{"compound": "In in place of one Si atom in the top plane of the Si-terminated C54-TiSi2(111) surface", "system": "axes a < b < c", "method": "r²SCAN+rVV10 on rescaled rev-vdW-DF2 geometries", "remark": "the same calculation in rev-vdW-DF2 missed its lab check on pure metals; the clean surface is partly reconstructed", "substitution energy (In taken from gaseous InH3 minus 3/2 H2, Si returned to solid Si) [eV]": -1.97, "segregation energy (from the like site 4.4 Å deep, negative if this site is favored) [eV]": -1.54}
{"compound": "O in place of one Ni atom 1.7 Å below the ferromagnetic Ni(100) surface", "system": "O relaxes off the site", "method": "RPBE on rescaled rev-vdW-DF2 geometries", "remark": "the same calculation in rev-vdW-DF2 missed its lab check on pure metals", "substitution energy (O taken from gaseous H2O minus H2, Ni returned to ferromagnetic solid Ni) [eV]": 0.88, "segregation energy (from the like site 5.2 Å deep, negative if this site is favored) [eV]": -2.42}
{"compound": "single Cu_Sc defect 4.8 Å beneath the Sc-terminated ScSi(010) surface", "system": "axes c < a < b, Cu relaxes off the site", "method": "rev-vdW-DF2", "remark": "this method missed its lab check on pure metals; run without spin, though it may be magnetic", "substitution energy (Cu taken from solid Cu, Sc returned to solid Sc) [eV]": 2.67}
{"compound": "substitutional Zn at a top-layer Al site of the Al/Ir-terminated IrAl(110) surface", "method": "rev-vdW-DF2", "remark": "this method missed its lab check on pure metals", "substitution energy (Zn taken from solid Zn, Al returned to solid Al) [eV]": 1.14, "segregation energy (from the like site 4.4 Å deep, negative if this site is favored) [eV]": -0.21}
{"compound": "Cu in place of one Mo atom in the top plane of the stepped Mo(321) surface", "method": "RPBE on rescaled rev-vdW-DF2 geometries", "remark": "the same calculation in rev-vdW-DF2 missed its lab check on pure metals; run without spin, though it may be magnetic", "substitution energy (Cu taken from solid Cu, Mo returned to solid Mo) [eV]": -0.27, "segregation energy (from the like site 4.0 Å deep, negative if this site is favored) [eV]": -1.33}
{"compound": "single S_Rh defect on a site 2.2 Å under the stepped (211) surface of Rh", "system": "off-site relaxation of S", "method": "BEEF-vdW on rescaled rev-vdW-DF2 geometries", "remark": "the same calculation in rev-vdW-DF2 missed its lab check on pure metals; metastable, as the impurity lies over 1 eV lower away from the site", "substitution energy (S taken from gaseous H2S minus H2, Rh returned to solid Rh) [eV]": 0.58}
{"compound": "Ni_Si defect 1.4 Å beneath the Si-terminated MnP-type RhSi(011) surface", "system": "b < a < c setting", "method": "r²SCAN+rVV10 on rescaled rev-vdW-DF2 geometries", "remark": "the same calculation in rev-vdW-DF2 missed its lab check on pure metals", "substitution energy (Ni taken from ferromagnetic solid Ni, Si returned to solid Si) [eV]": 2.71, "segregation energy (from the like site 4.2 Å deep, negative if this site is favored) [eV]": -0.17}
{"compound": "single B_Ru defect on a site 3.9 Å under the stepped (10-15) surface of Ru", "method": "RPBE on rescaled rev-vdW-DF2 geometries", "remark": "the same calculation in rev-vdW-DF2 missed its lab check on pure metals", "substitution energy (B taken from gaseous BH3 minus 3/2 H2, Ru returned to solid Ru) [eV]": 1.06}
{"compound": "Pt_Al in the surface plane of γ-TiAl(110) (Al termination)", "system": "indices given with respect to the four-atom unit cell", "method": "rev-vdW-DF2", "remark": "this method missed its lab check on pure metals", "substitution energy (Pt taken from solid Pt, Al returned to solid Al) [eV]": -1.06, "segregation energy (from the like site 5.5 Å deep, negative if this site is favored) [eV]": 0.14}
{"compound": "C_Ni defect 1.4 Å beneath the Al-terminated (100) surface of NiAl", "system": "off-site relaxation of C", "method": "RPBE on rescaled rev-vdW-DF2 geometries", "remark": "the same calculation in rev-vdW-DF2 missed its lab check on pure metals; the clean slab may be magnetic", "substitution energy (C taken from gaseous CH4 minus 2 H2, Ni returned to ferromagnetic solid Ni) [eV]": 2.33}
{"compound": "Cu substituting for one Ir atom at a depth of 4.4 Å in Ir(111)", "method": "rev-vdW-DF2", "remark": "this method missed its lab check on pure metals", "substitution energy (Cu taken from solid Cu, Ir returned to solid Ir) [eV]": 0.65}
{"compound": "Mo_W in a-WN", "system": "averaged over sites", "method": "RPBE on r²SCAN geometries", "remark": "not checked against measurements; a learned potential made the glass", "substitution energy (against bulk Mo and bulk W) [eV]": -0.37}
{"compound": "CsCl-type RuSi(110) slab with one Ag-for-Si substitution 2.1 Å below its Ru/Si-terminated surface", "method": "RPBE on rescaled rev-vdW-DF2 geometries", "remark": "the same calculation in rev-vdW-DF2 missed its lab check on pure metals", "substitution energy (Ag taken from solid Ag, Si returned to solid Si) [eV]": 3.15, "segregation energy (from the like site 4.2 Å deep, negative if this site is favored) [eV]": 0.21}
{"compound": "single As_Si defect 1.9 Å beneath the Si-terminated PtSi(011) surface", "system": "b < a < c setting", "method": "RPBE on rescaled rev-vdW-DF2 geometries", "remark": "the same calculation in rev-vdW-DF2 missed its lab check on pure metals; metastable, as the impurity lies lower away from the site", "substitution energy (As taken from gaseous AsH3 minus 3/2 H2, Si returned to solid Si) [eV]": 0.69, "segregation energy (from the like site 5.1 Å deep, negative if this site is favored) [eV]": -0.10}
{"compound": "O in place of one Si atom 2.7 Å below the Si-terminated IrSi(011) surface", "system": "axes b < a < c, O relaxes off the site", "method": "RPBE on rescaled rev-vdW-DF2 geometries", "remark": "the same calculation in rev-vdW-DF2 missed its lab check on pure metals", "substitution energy (O taken from gaseous H2O minus H2, Si returned to solid Si) [eV]": 5.43, "segregation energy (from the like site 4.5 Å deep, negative if this site is favored) [eV]": 0.28}
{"compound": "Ge in place of one N atom in the top plane of the N-terminated ε-TaN(10-11) surface", "system": "off-site relaxation of Ge", "method": "r²SCAN+rVV10 on rescaled rev-vdW-DF2 geometries", "remark": "the same calculation in rev-vdW-DF2 missed its lab check on pure metals; metastable, as the impurity lies lower away from the site", "substitution energy (Ge taken from solid Ge, N returned to gaseous NH3 minus 3/2 H2) [eV]": 1.52, "segregation energy (from the like site 4.8 Å deep, negative if this site is favored) [eV]": -5.03}